Simulation summary

crystal	symmetry	system	method	remark	result
LuWO4Cl	No. 2	(010) surface, outermost layer Cl, subsurface O	DFT-r2SCAN	-	outer atoms move out from slab middle (Cl) 0.19 Å
Mg2HgZnS4	No. 121	(110) surface, outermost layer HgZnS2, subsurface S, from the bulk band edges	DFT-r2SCAN	-	electron affinity 4.52 eV
BeSe	No. 164	-	r2SCAN+rVV10	-	layer thickness between outermost nuclei 3.04 Å; layer strain when freed 0.0 %; layer spacing in the crystal 6.41 Å; shortest contact between layers 3.98 Å
SrAs2O4	No. 5	(60-1) surface, outermost layer As (out of SrAsO), subsurface O, AsO, O, SrAsO, O, AsO, O, SrO (out of SrAsO) and SrAsO, from the bulk band edges	r2SCAN+rVV10	-	ionization potential 6.25 eV
Ca2Hf7O16	No. 148	antisite Ca on the Hf sublattice (Ca_{Hf}), site 18f at 0.0 0.37 0.89	r2SCAN with HSE06 band edges	further charges may be stable	emission width at 300 K (electron capture at charge -1) 0.72 eV
Ba4TiAs4	No. 218	(210) surface, outermost layer BaAs (out of Ba5As), subsurface Ba4As (out of Ba5As), BaAs, BaAs5, Ti, Ba5As (out of Ba5As2) and Ba2As5, from the bulk band edges	r2SCAN+rVV10	-	ionization potential 3.37 eV
ScRu6P4	No. 187	(0001) surface, outermost layer Ru3P3, subsurface ScRu3P	DFT-r2SCAN	-	work function 4.88 eV
Ca3AlN3	No. 14	native N interstitial (N_{i}), in the growth that favours it most	r2SCAN with HSE06 band edges	further charges may be stable	formation energy with Fermi level in mid gap 2.08 eV
Li3P7	P212121	C on P's site, site 4a at 0.03 0.93 0.23	r2SCAN with HSE06 band edges	-	transition level above valence band (+1/0) 0.47 eV; transition level below conduction band (+1/0) 2.07 eV; transition level above valence band (0/-1) 0.63 eV; transition level below conduction band (0/-1) 1.91 eV
CdInAsS	No. 160	(01-18) surface, outermost layer CdInAsS, subsurface CdInAsS, from the bulk band edges	DFT-HSE06	-	electron affinity 4.70 eV
X2-Y2SiO5	-	Mg substitutional on Y (Mg_{Y}), site 8f at 0.14 0.12 0.84	DD-RSH-CAM	-	transition level above valence band (+3/+2) 1.02 eV; transition level below conduction band (+3/+2) 7.23 eV; transition level above valence band (+2/+1) 2.31 eV; transition level below conduction band (+2/+1) 5.93 eV; transition level above valence band (+1/-1) 2.81 eV; transition level below conduction band (+1/-1) 5.43 eV
AlB2-type MnB2	-	dilute O substitutional on B (O_{B})	DFT-r2SCAN	-	heat of solution at saturation 5.86 eV; change of volume 4.7 Å³ per solute atom
NiPt3	No. 139	(101) surface, outermost layer half a layer of Ni, subsurface Pt	DFT-r2SCAN	-	moment within spheres of topmost atoms (Ni) 1.13 μB; moment within spheres of topmost atoms (Pt) 0.23 μB
Ba2TeSe2	No. 139	Cl substitutional on Se (Cl_{Se}), in the growth that favours it most	r2SCAN+rVV10 with HSE06 band edges	-	formation energy with Fermi level in mid gap 0.99 eV
zinc-blende GaAs	No. 216	antisite As on the Ga sublattice (As_{Ga})	DD-RSH-CAM	-	transition level above valence band (+2/+1) 0.53 eV; transition level below conduction band (+2/+1) 0.99 eV; transition level above valence band (+1/0) 0.91 eV; transition level below conduction band (+1/0) 0.62 eV
TbCd2	No. 191	neutral vacant Cd site (Va_{Cd}), Cd-rich	DFT-r2SCAN	-	formation energy 1.62 eV
K2Y4Cu4Se9	No. 12	(001) surface, outermost layer Se, subsurface Y, from the bulk band edges	DFT-r2SCAN	-	ionization potential 5.07 eV
B-phase VO2	-	(001) surface, outermost layer O, subsurface V	DFT-r2SCAN	-	tensile surface stress averaged over directions 1.8 N/m
CsV2OS2	P4/mmm	(101) surface, ending in S over CsV	DFT-r2SCAN	-	work function 3.54 eV
Sr2MgTeO6	No. 12	(001) surface, outermost layer half a layer of Mg, subsurface O	DFT-r2SCAN	-	filled surface states above valence top 0.14 eV; empty surface states below conduction bottom 0.40 eV; tensile surface stress averaged over directions -1.2 N/m
Si-I	-	In at a substitutional site complexed with a Ni interstitial defect (In_{Si}–Ni_{i})	DFT-HSE06	shallow levels aren't counted	highest stable charge 1 e; lowest stable charge -1 e
barium monoferrite (BaFe2S4)	No. 87	(100) surface, outermost layer S, subsurface S and BaFe2, from the bulk band edges	DFT-HSE06	-	ionization potential 6.59 eV
Cd2TeSe	No. 156	(10-12) surface, outermost layer half a layer of Cd, subsurface Te and, on the other side, outermost layer half a layer of Cd, subsurface Se	r2SCAN+rVV10	-	mean surface energy 0.51 J/m²; filled surface states above valence top 0.24 eV; mean tensile surface stress averaged over directions 0.1 N/m
alpha-Si3N4	-	Cr substitutional on Si (Cr_{Si}), site 6c at 0.08 0.51 0	r2SCAN with HSE06 band edges	-	unpaired electrons (charge +2) 0.00; unpaired electrons (charge +1) 1; unpaired electrons (charge 0) 2; unpaired electrons (charge -1) 3; unpaired electrons (charge -2) 4